Calculated properties

Compound, Functional, Remark, Log10 of the desorption rate constant in s⁻¹ (200 °C), Log10 of the desorption rate constant in s⁻¹ (300 °C), Log10 of the desorption rate constant in s⁻¹ (400 °C)
CH₃CHCH₂ adsorbed on Al-terminated D023-ZrAl₃(110), detailed balance with unit sticking on r2SCAN+rVV10//rev-vdW-DF2, the same calculation in rev-vdW-DF2 missed its lab check on binding energies, 7.6, 9.2, 10.4
CH3NCH2 adsorbed on Al-terminated Ni2Al3(10-11), detailed balance with unit sticking on optB88-vdW//rev-vdW-DF2, the same calculation in rev-vdW-DF2 missed its lab check on binding energies, -9.0, -4.3, -1.0
adsorbed CF₂CCHCCF on θ-CuAl₂(101) with mixed Al/Cu termination, detailed balance with unit sticking on optB88-vdW//rev-vdW-DF2, the same calculation in rev-vdW-DF2 missed its lab check on binding energies, -21.7, -14.4, -9.3